Within optB86b-vdW on r²SCAN geometries, Nb_Ta in tantalum nitride (Ta5N6) (P63/mcm) (lowest-energy inequivalent site) (remark: not checked against measurements) is found to have a dissolution energy of Nb with elemental bulk Nb and Ta as reference states of -0.07 eV.